First-principles data

Task: estimate the r2SCAN+U result for KBaCoF6 (space group F-43m).
Answer: relative weight of four-phonon processes in the scattering of heat-conducting phonons at room temperature (r2SCAN+U Boltzmann transport) 24 %

Q: What does r2SCAN+rVV10 give for triclinic Bi2BrCl7 (space group P1)?
A: The mass per unit volume is 4.28 g/cm^3, the decomposition energy (negative if stable) is 49 meV per atom and the cohesive energy Ec is 2.53 eV per atom.

Task: estimate the r²SCAN result for 1H-CaAlSi (space group P-6m2).
Answer: electrical resistivity of a square nanowire 8 nm wide at room temperature (r2SCAN) 51.5 micro-ohm cm

Task: estimate the r2SCAN+rVV10 result for tetragonal VO(AsO4) (space group P4/n).
Answer: electron DOS mass 12.73 m₀, m*e along the lightest axis 7.89 m₀, electron effective mass in the heaviest direction 10.07 m₀, energy of the next band above the CBM at the same k-point, relative to the CBM 0.08 eV, density of states effective mass of holes mdh 7.67 m₀ and lowest hole effective mass in any crystal direction 4.68 m₀

Q: What does r²SCAN give for triclinic Ga3Al2SiSb4 (space group P1)?
A: The E_f is -0.13 eV per atom.

Q: What does r2SCAN+rVV10 give for orthorhombic NaZnAs (space group Pnma)?
A: The electron DOS mass is 0.08 m₀, the m*e along the lightest axis is 0.07 m₀, the electron effective mass in the heaviest direction is 0.11 m₀, the energy of the next band above the CBM at the same k-point, relative to the CBM is 0.24 eV, the density of states effective mass of holes mdh is 1.32 m₀ and the lowest hole effective mass in any crystal direction is 0.62 m₀.

Q: What does a learned potential, on a structure that the potential relaxed and DFT didn't give for cubic Li2PtP (space group F-43m)?
A: The V_MLIP (MLIP-relaxed geometry, not DFT-relaxed) is 12.23 Å^3/atom, the MLIP formation energy (MLIP-relaxed structure, no DFT relaxation) is -0.651 eV per atom and the machine-learned force field energy above the hull of competing phases (MLFF-optimised geometry, not optimised by DFT) is 81 meV per atom.

Q: What does r2SCAN+rVV10 give for KBa4P3 (space group I4/mcm)?
A: The mass per unit volume is 4.20 g/cm^3, the decomposition energy (negative if stable) is 90 meV per atom and the cohesive energy Ec is 3.59 eV per atom.

Q: What does r²SCAN give for CdSn9Sb2O24 (space group P2)?
A: The mass per unit volume is 6.99 g/cm^3, the decomposition energy (negative if stable) is 29 meV per atom and the cohesive energy Ec is 4.64 eV per atom.

Task: estimate the r2SCAN+rVV10 result for rhombohedral PbBi2Po2Te2 (space group R-3m) (remark: without LO-TO splitting).
Answer: highest-frequency Γ mode without LO–TO splitting 134 1/cm

Task: estimate the a learned potential, harmonic, on a structure that the potential relaxed and DFT didn't result for ScPd2Si2 (space group I4/mmm) (element: Sc).
Answer: MLIP-predicted lowest ω_opt(Γ) (< 0 if imaginary) 88 1/cm, MLIP highest zone-center phonon frequency without the non-analytical correction 513 1/cm, lowest phonon frequency at cell-doubling wavevectors from a machine-learning potential (negative if imaginary) 68 1/cm, largest imaginary phonon frequency from a machine-learning potential (given as negative, 0 if none) 0 1/cm, phonon ω_max (MLIP) 513 1/cm and mean phonon frequency ⟨ω⟩ (MLIP) 213 1/cm

Q: What does r2SCAN, from the optical spectrum give for tetragonal Ti5Te4 (space group I4/m)?
A: The free-carrier plasma frequency ωp is 2.26 eV.